Computed values

With r2SCAN+rVV10, we obtain for monoclinic (P21/c) Hf0.5Zr0.5O2 with Y on 6.25% of the cation sites, Ge on 3.12% of the cation sites and compensating vacancies on 1.56% of the O sites (stress-free, one quasi-random Zr15Hf14Y2GeO63 cell) (remark: not checked against measurements) a shortest edge of the pseudocubic cell of 5.144 Å, a middle edge of the pseudocubic cell of 5.210 Å and a longest edge of the pseudocubic cell of 5.298 Å.

Calculations on the antipolar Pbca phase of ZrO2 with 6.25% Ti substitution on the cation sublattice (in-plane cell vectors of the polar phase's (111) plane scaled by -1% biaxial strain, own orientation of lowest energy, one special quasi-random Zr30Ti2O64 cell) with DFT (LDA) (remark: not checked against measurements) yield a shortest edge of the pseudocubic cell of 4.955 Å, a middle edge of the pseudocubic cell of 4.999 Å and a longest edge of the pseudocubic cell of 5.177 Å.